{"formula": "BeTe3Zn2", "sg": "P3m1", "case": "(11-20)-oriented surface, 8.4 Å thick", "xc": "DFT-PBEsol", "surface energy σ [J/m²]": 0.34}
{"formula": "La2RuIr3", "sg": "P63/mmc", "case": "(10-10) surface, 14.1 Å film", "xc": "PET-OMat-S (machine-learned potential)", "surface energy σ [J/m²]": 1.29}
{"formula": "GaIn4SeTe4", "sg": "Imm2", "case": "(1 0 0)-oriented surface, 4.3 Å thick", "xc": "DFT-PBEsol", "surface energy σ [J/m²]": 0.32}
{"formula": "Hf2N6Sc3Zr", "sg": "C2/m", "case": "(0 1 0)-oriented surface, 9.5 Å thick", "xc": "r2SCAN+SOC", "remark": "doubtful: it includes the strain energy of another functional's geometry", "surface energy σ [J/m²]": 3.20}
{"formula": "Fe2Pd8Ag", "sg": "C2/m", "case": "(100) surface, 19.8 Å film", "xc": "hybrid DFT (HSE06)", "remark": "doubtful: it includes the strain energy of another functional's geometry", "surface energy σ [J/m²]": 1.68}
{"formula": "CS2Se3Y6", "sg": "C2/m", "case": "(0 1 0)-oriented surface, 11.6 Å thick", "xc": "BEEF-vdW", "remark": "doubtful: it includes the strain energy of another functional's geometry", "surface energy σ [J/m²]": 0.93}
{"formula": "PuCu2Si2", "sg": "I4/mmm", "case": "(100) surface, 5.9 Å film", "xc": "hybrid DFT (HSE06)", "remark": "not the ground state; doubtful: it includes the strain energy of another functional's geometry", "surface energy σ [J/m²]": 1.72}
{"formula": "RuV4W", "sg": "Cmmm", "case": "(1 0 0)-oriented surface, 6.3 Å thick", "xc": "optB88-vdW", "remark": "doubtful: it includes the strain energy of another functional's geometry", "surface energy σ [J/m²]": 3.07}